Task: estimate the r²SCAN result for an O atom (bonded to 2 Ga and 1 Zn; 3.56 Å from the defect) at interstitial H (charge -1; as H on metal; nearest metals Ga at 1.6 Å, Ga at 2.7 Å, Zn at 2.8 Å, Zn at 3.0 Å and Ga at 3.0 Å) in amorphous Ga-Zn mixed oxide with a molar Ga-to-Zn ratio of 2:1 (remark: such values missed their lab check; a learned potential made the glass; usually not the lowest form at this charge; includes a lasting rearrangement of the glass).
Answer: quadrupole coupling C_Q of ¹⁷O 4.56 MHz and field-gradient asymmetry η 0.47

Task: estimate the LAK on r2SCAN geometries result for an O atom (bonded to 3 In; 3.97 Å from the defect) at interstitial H (charge -1; as H on metal; nearest metals In at 1.9 Å, In at 2.2 Å, In at 2.7 Å, In at 2.8 Å and Ga at 2.9 Å) in amorphous In-Ga-Zn oxide (In:Ga:Zn = 3:2:1) (remark: such values missed their lab check; a learned potential made the glass; usually not the lowest form at this charge).
Answer: quadrupole coupling C_Q of ¹⁷O 4.12 MHz

Task: estimate the r²SCAN result for an O atom (bonded to 1 In and 2 Ga; 2.98 Å from the defect) at interstitial H (charge -1; as H on metal; nearest metals Ga at 1.7 Å, In at 1.9 Å, Ga at 2.8 Å, Ga at 3.0 Å and Ga at 3.0 Å) in amorphous InGaZnO_x (In/Ga/Zn molar ratio 2/3/1) (remark: such values missed their lab check; a learned potential made the glass; usually not the lowest form at this charge; the sign means little, as η is near 1).
Answer: quadrupole coupling C_Q of ¹⁷O -3.41 MHz and field-gradient asymmetry η 0.96

Q: What does LAK on r2SCAN geometries give for an O atom (bonded to 3 In; 3.42 Å from the defect) at an O vacancy holding one H (charge -1; as H on metal; the missing O was bonded to 2 In and 1 Ga; nearest metals Ga at 1.9 Å, In at 2.2 Å, In at 2.3 Å, In at 3.0 Å and In at 3.6 Å) in amorphous In-Ga mixed oxide with a molar In-to-Ga ratio of 2:1 (remark: such values missed their lab check; a learned potential made the glass; it may ionize in a larger cell; metals trap two of the electrons, and in HSE06 such forms are almost never as stable as charge +1; includes a lasting rearrangement of the glass)?
A: The quadrupole coupling C_Q of ¹⁷O is 5.21 MHz.

Q: What does r2SCAN with semicore states give for an O atom (bonded to 1 Ga and 3 Zn at 1.91 to 2.14 Å) in amorphous Ga-Zn mixed oxide with a molar Ga-to-Zn ratio of 1:5 (defect-free, quenched sample 7) (remark: such values missed their lab check; a learned potential made the glass)?
A: The quadrupole coupling C_Q of ¹⁷O is -2.53 MHz.

Q: What does HSE06 on r2SCAN geometries give for an O atom (bonded to 2 Ga and 1 Zn; 2.54 Å from the defect) at interstitial H (charge -1; as H on metal; nearest metals Ga at 1.7 Å, Ga at 1.8 Å, Ga at 2.7 Å, Ga at 2.9 Å and Zn at 3.2 Å) in amorphous In-Ga-Zn oxide (In:Ga:Zn = 1:4:1) (remark: such values missed their lab check; a learned potential made the glass; usually not the lowest form at this charge)?
A: The quadrupole coupling C_Q of ¹⁷O is 5.55 MHz.

Q: What does HSE06 on r2SCAN geometries give for an O atom (bonded to 1 In and 2 Ga; 3.96 Å from the defect) at an O vacancy holding one H (charge -1; as H on metal; the missing O was bonded to 1 In and 2 Ga; nearest metals Ga at 1.7 Å, In at 1.9 Å, Ga at 2.1 Å, Ga at 3.1 Å and Ga at 3.6 Å) in amorphous In-Ga mixed oxide with a molar In-to-Ga ratio of 1:5 (remark: such values missed their lab check; a learned potential made the glass; metals trap two of the electrons, and in HSE06 such forms are almost never as stable as charge +1)?
A: The quadrupole coupling C_Q of ¹⁷O is 4.70 MHz.

Task: estimate the HSE06 on r2SCAN geometries result for an O atom (bonded to 2 In and 2 Zn; 2.33 Å from the defect) at an O vacancy (charge +2; the missing O was bonded to 2 In and 2 Zn; nearest metals In at 2.0 Å, In at 2.2 Å, Zn at 2.6 Å, Zn at 2.9 Å and Zn at 3.1 Å) in amorphous InGaZnO_x (In/Ga/Zn molar ratio 3/1/1) (remark: such values missed their lab check; a learned potential made the glass; includes a lasting rearrangement of the glass).
Answer: quadrupole coupling C_Q of ¹⁷O -3.28 MHz

Q: What does LAK on r2SCAN geometries give for an O atom (bonded to 1 Ga and 2 Zn; 2.86 Å from the defect) at an O vacancy with one H 4.0 Å away (charge -1; as H on metal; the missing O was bonded to 1 In, 1 Ga and 1 Zn; the metals nearest to the vacant site are Ga at 1.4 Å, In at 1.7 Å, Zn at 2.2 Å, Zn at 3.3 Å and In at 3.5 Å) in amorphous form of InGaZnO4 (remark: such values missed their lab check; a learned potential made the glass; metals trap two of the electrons, and in HSE06 such forms are almost never as stable as charge +1)?
A: The quadrupole coupling C_Q of ¹⁷O is 5.35 MHz.

Q: What does LAK on r2SCAN geometries give for an O atom (bonded to 3 In and 1 Zn; 3.44 Å from the defect) at interstitial H (charge -1; as H on metal; nearest metals In at 1.9 Å, In at 2.0 Å, In at 2.2 Å, In at 3.0 Å and Zn at 3.3 Å) in amorphous In-Zn mixed oxide with a molar In-to-Zn ratio of 2:1 (remark: such values missed their lab check; a learned potential made the glass; usually not the lowest form at this charge; includes a lasting rearrangement of the glass)?
A: The quadrupole coupling C_Q of ¹⁷O is 2.66 MHz.

Task: estimate the LAK on r2SCAN geometries result for an O atom (bonded to 2 Ga and 1 Zn; 2.80 Å from the defect) at an O vacancy holding one H (charge -1; as H on metal; the missing O was bonded to 2 Ga and 1 Zn; nearest metals Ga at 1.9 Å, Zn at 2.1 Å, Ga at 2.6 Å, Zn at 3.0 Å and Zn at 3.1 Å) in amorphous Ga-Zn mixed oxide with a molar Ga-to-Zn ratio of 1:1 (remark: such values missed their lab check; a learned potential made the glass; metals trap two of the electrons).
Answer: quadrupole coupling C_Q of ¹⁷O 4.72 MHz

Q: What does LAK on r2SCAN geometries give for an O atom (bonded to 1 Ga and 3 Zn at 1.87 to 2.19 Å) in amorphous Ga-Zn oxide (Ga:Zn = 1:2) (defect-free, quenched sample 3) (remark: such values missed their lab check; a learned potential made the glass; the sign means little, as η is near 1)?
A: The quadrupole coupling C_Q of ¹⁷O is 2.93 MHz.

Task: estimate the LAK on r2SCAN geometries result for an O atom (bonded to 3 Ga; to 2 Ga without the defect; 3.46 Å from the defect) at an O vacancy holding two H (charge 0; as two H on metals; the missing O was bonded to 3 Ga; nearest metals Ga at 1.9 Å, Ga at 2.1 Å, Ga at 2.6 Å, Ga at 3.0 Å and Ga at 3.4 Å) in amorphous Ga-Zn mixed oxide with a molar Ga-to-Zn ratio of 5:1 (remark: such values missed their lab check; a learned potential made the glass).
Answer: quadrupole coupling C_Q of ¹⁷O 4.85 MHz

Task: estimate the HSE06 on r2SCAN geometries result for an O atom (bonded to 2 In and 1 Ga; to 1 In and 2 Ga without the defect; 2.43 Å from the defect) at interstitial H (charge -1; as a hydroxyl; nearest metals Ga at 2.3 Å, In at 2.6 Å, In at 2.8 Å, Ga at 3.0 Å and In at 3.3 Å) in amorphous In-Ga mixed oxide with a molar In-to-Ga ratio of 3:1 (remark: such values missed their lab check; a learned potential made the glass; the structure isn't a minimum in HSE06; it may ionize in a larger cell; metals trap two of the electrons, and in HSE06 such forms are almost never as stable as charge +1; includes a lasting rearrangement of the glass; the sign means little, as η is near 1).
Answer: quadrupole coupling C_Q of ¹⁷O 5.56 MHz

Task: estimate the HSE06 on r2SCAN geometries result for an O atom (bonded to 1 In and 3 Zn; 3.44 Å from the defect) at an O vacancy (charge +2; the missing O was bonded to 2 In and 2 Zn; nearest metals Zn at 2.3 Å, Zn at 2.3 Å, In at 2.7 Å, In at 3.0 Å and Zn at 3.0 Å) in amorphous In-Zn mixed oxide with a molar In-to-Zn ratio of 1:2 (remark: such values missed their lab check; a learned potential made the glass).
Answer: quadrupole coupling C_Q of ¹⁷O -2.36 MHz